| formula | system | theory | remark | result |
|---|---|---|---|---|
| La2Si2O7 (amorphous) | reaction La-O + HBr → La-Br + H-O of one molecule with one La-O bond, at one 2.41 Å bond picked for a low transition state, with the attacked La bonded to 7 O, and the leaving O to 1 Si and 2 La at angles of 97° and 121° to the bond, in the product | r2SCAN+rVV10 | a learned potential made the glass; other bonds change too; the molecule falls apart with no barrier; the attacked bond doesn't fully break | QTAIM charge of the attacked La center 2.22 e; Bader charge q(O) of the leaving atom -1.48 e; Bader charge of the bromine from the molecule -0.70 e; net Bader charge on the transferring H 0.62 e |
| LaAlO3 (amorphous) | reaction La-O + H2 → La-H + H-O of one molecule with one La-O bond, at one 2.68 Å bond picked as typical, with the attacked La bonded to 6 O, and the leaving O to 1 Al and 3 La at angles of 92°, 100° and 141° to the bond, before the molecule comes | r2SCAN+rVV10 | a learned potential made the glass | QTAIM charge of the attacked La center 2.19 e; Bader charge q(O) of the leaving atom -1.51 e |
| La2Hf2O7 (amorphous) | reaction La-O + HCl → La-Cl + H-O of one molecule with one La-O bond, at one 2.55 Å bond picked as typical, with the attacked La bonded to 8 O, and the leaving O to 1 Hf and 3 La at angles of 101°, 111° and 115° to the bond, in the product | r2SCAN+rVV10 | a learned potential made the glass; other bonds change too; the molecule falls apart with no barrier; the attacked bond doesn't fully break | QTAIM charge of the attacked La center 2.18 e; Bader charge q(O) of the leaving atom -1.37 e; Bader charge of the chlorine from the molecule -0.77 e; net Bader charge on the transferring H 0.61 e |